{"compound": "ordered Sn₀.₅Ge₀.₂₅Si₀.₂₅", "space_group": "Cm", "system": "neutral silicon monovacancy (V_Si) (site 3 of 3), periodic cell with 24 atoms", "method": "HSE06", "density of states N(E) averaged over approximately EF ± 0.4 eV [states/eV per atom]": 0.149}
{"compound": "(110)-oriented Al₃Cu₂CoZrHf₂ surface", "space_group": "Amm2", "system": "film thickness 7.5 Å", "method": "r2SCAN", "mean nearest-neighbour (NN) spacing [angstrom]": 2.510, "film thickness (nucleus to nucleus) [angstrom]": 6.742, "separation of the closest pair of atoms [angstrom]": 2.430}
{"compound": "(110)-oriented SnSeTe surface", "space_group": "C2/m", "system": "film thickness 3.8 Å", "method": "HSE06", "remark": "doubtful: this k-mesh is coarse for a metal", "ionisation energy [eV]": 6.3}
{"compound": "Hf3PtAl3Ge2", "space_group": "P31m", "system": "neutral Pt-on-Hf antisite, 27-atom cell", "method": "HSE06", "density of states N(E) averaged over approximately EF ± 0.4 eV [states/eV per atom]": 0.393}
{"compound": "PbCo₂Ir₂GeO₁₂", "space_group": "P31m", "method": "PBEsol", "total magnetic moment per atom [Bohr magnetons per atom]": 0.0}
{"compound": "In5GaP4As2", "space_group": "P-4m2", "system": "Ge substituting for P (next to 4 In), 1 in 8", "method": "LDA", "energy of substitution [eV]": 1.3}
{"compound": "monteponite (CdO)", "system": "lead at the cadmium position (Pb_Cd), on 1 of 16 sublattice sites", "method": "r2SCAN-L", "density of states N(E) averaged over approximately EF ± 0.4 eV [states/eV per atom]": 0.027}
{"compound": "211 MAX phase AlTi₂C", "system": "oxygen at the carbon position (O_C), on 1 of 8 sublattice sites", "method": "MS0", "remark": "doubtful: it includes the strain energy of another functional's geometry", "energy of substitution [eV]": -3.6}
{"compound": "As₅Te₇I", "space_group": "P1", "system": "neutral iodine-on-tellurium antisite defect (I_Te) (site 3 of 7), 26-atom simulation cell, with respect to the elemental phases", "method": "rev-vdW-DF2", "formation energy [eV]": 0.0}
{"compound": "Ga₇P₂As₅", "space_group": "Cm", "system": "germanium at the arsenic position (Ge_As) (site 3 of 5), on 1 of 10 sublattice sites", "method": "SOGGA", "computed largest spacing between adjacent energy levels near the Fermi level [eV]": 0.524, "computed gap between the highest occupied and lowest unoccupied levels [eV]": 0.000}
{"compound": "(100)-oriented BiScO₃ surface", "space_group": "Pnma", "system": "film thickness 5.8 Å", "method": "r2SCAN", "surface energy σ [J m⁻²]": 0.9}
{"compound": "(11-20)-oriented NiLaO₃ surface", "space_group": "R-3c", "system": "film thickness 10.8 Å", "method": "AM05", "remark": "doubtful: it includes the strain energy of another functional's geometry", "surface energy σ [J m⁻²]": 1.3}
{"compound": "ordered Zr₀.₅Ti₀.₅Se₂", "space_group": "P2/m", "system": "bismuth at the selenium position (Bi_Se) (next to 2 Ti and 1 Zr), dopant: Bi, 25%", "method": "vdW-DF3-opt2", "density of states N(E) averaged over approximately EF ± 0.4 eV [states/eV per atom]": 0.565}
{"compound": "(100)-oriented Sn₄FeMn surface", "space_group": "I422", "system": "film thickness 9.7 Å", "method": "PBEsol", "surface energy σ [J m⁻²]": 1.2}
{"compound": "ordered Mg₀.₂Cd₀.₈S", "space_group": "I-4m2", "method": "mBEEF", "remark": "doubtful: it includes the strain energy of another functional's geometry", "ΔHf [eV atom⁻¹]": -0.9}
{"compound": "RuCoAl", "space_group": "F-43m", "system": "neutral Ru-on-Al antisite, 24-atom cell, from the pure elements", "method": "r2SCAN", "formation energy [eV]": 1.7}